- Mo3C2 (R-3m, No. 166): r²SCAN magnetic moment 0.00 μB/atom